Compound & Space group & Method & Volume [Å3/atom] \\
\hline
Li₃Co₃MnO₈ & C2/m, monoclinic & r2SCAN+U & 8.6 \\
TiAuGa & Cmcm, orthorhombic & r2SCAN & 16.3 \\
C13H17NO4S & P21 & r2SCAN+rVV10 & 9.0 \\
FrZnCrF₆ & Imma, orthorhombic & r2SCAN+U & 15.6 \\